Simulation summary

Formula; Space group; Functional; E_coh [eV atom⁻¹]; measured
Al₄SnSiTe₂; I4̄, No. 82; AFQMC; 3.595; -
BaBeSbH; P3m1, No. 156; AFQMC; 3.418; -
Se₂S; C2, No. 5; AFQMC; 2.702; -
ordered InTe₀.₅S₀.₅; P1, No. 1; AFQMC; 3.142; -
AsS₂; C2/m, No. 12; AFQMC; 3.070; -
K₂CdGeO₄; I4̄, No. 82; AFQMC; 4.037; -
CaMgSi₂N₄; I4̄, No. 82; AFQMC; 5.360; -
NaO; P-6m2; AFQMC; 3.141; -
GaAsO₃; R3m, No. 160; AFQMC; 4.454; -
Mg₂NF; R3̄m, No. 166; AFQMC; 4.145; -
SrBiAsO₆; P312, No. 149; AFQMC; 4.336; -
Al₂STe₂; Imm2, No. 44; AFQMC; 3.771; -
K2Te5; C2/m; AFQMC; 2.529; -
Cs3H2F; Fmmm; AFQMC; 2.418; -
Li₂MgGeSe₄; I4̄, No. 82; AFQMC; 3.497; -
AuAlS₂; R3̄m, No. 166; AFQMC; 4.183; -
Se₂Cl; C2/m, No. 12; AFQMC; 2.295; -
B1 AlN; -; AFQMC; 5.658; AlN (P63mc): cohesive energy = 1113 kJ/mol (heats of formation)
CsLiH2; R3m; AFQMC; 1.881; -
RbKHgTe; I4̄m2, No. 119; AFQMC; 2.033; -
CsPN₂; Fd3̄m, No. 227; AFQMC; 3.986; -
CsRbH₂Te₂; Pm, No. 6; AFQMC; 2.497; -
NaBeP; P6̄m2, No. 187; AFQMC; 3.269; -
MgSiO₃; P2₁/m, No. 11; AFQMC; 5.960; -
GeTe; Pmn21; AFQMC; 3.130; GeTe (R3m): cohesive energy = 589 kJ/mol (heats of formation)
AlGaS₂F₂; Pm, No. 6; AFQMC; 4.307; -
LiMgInO3; Imm2; AFQMC; 4.672; -
BeLi₂Br₄; I4̄2m, No. 121; AFQMC; 3.315; -
MgIn2SiO6; R-3; AFQMC; 5.157; -
BaSiN₂; I4̄2d, No. 122; AFQMC; 5.329; -
zinc blende PbTe; -; AFQMC; 2.955; PbTe (Fm-3m): cohesive energy = 465 kJ/mol (heats of formation)
SnS; P2₁/m, No. 11; AFQMC; 3.741; SnS (Pnma): cohesive energy = 682 kJ/mol (heats of formation)